Computed values

DFT (r2SCAN) run on sapphire (Al₂O₃), Naᵢ, in the lowest-energy configuration along its migration path (remark: not checked against measurements) finished: relaxation volume (charge +1, Fermi level at the valence band top) = 10.1 Å³, relaxation volume (charge +1, Fermi level at the conduction band bottom) = 18.1 Å³
DFT (r2SCAN) run on cubic AlAs, Liᵢ, in the lowest-energy configuration along its migration path (remark: not checked against measurements) finished: relaxation volume (charge +1, Fermi level at the valence band top) = 6.9 Å³, relaxation volume (charge +1, Fermi level at the conduction band bottom) = 3.8 Å³
DD-r2SCAN run on w-AlN, P_{N}, ground-state configuration in each charge state (remark: not checked against measurements) finished: relaxation volume (charge +1, Fermi level at the valence band top) = 14.2 Å³, relaxation volume (charge +1, Fermi level at the conduction band bottom) = 21.2 Å³, slope of the formation energy with tensile biaxial strain in the (001) plane (charge +1, Fermi level at the valence band top) = -290 meV/%, slope of the formation energy with tensile strain under uniaxial stress along [100] (charge +1, Fermi level at the valence band top) = -103 meV/%
hybrid DFT (HSE06) run on cubic In₂O₃, Pd_{In}, ground-state configuration in each charge state (remark: not checked against measurements) finished: relaxation volume (charge +1, Fermi level at the valence band top) = -6.7 Å³, relaxation volume (charge +1, Fermi level at the conduction band bottom) = -0.7 Å³, slope of the formation energy with tensile biaxial strain in the (001) plane (charge +1, Fermi level at the valence band top) = 73 meV/%, slope of the formation energy with tensile strain under uniaxial stress along [110] (charge +1, Fermi level at the valence band top, minimum over orientations) = 16 meV/%, slope of the formation energy with tensile strain under uniaxial stress along [110] (charge +1, Fermi level at the valence band top, maximum over orientations) = 33 meV/%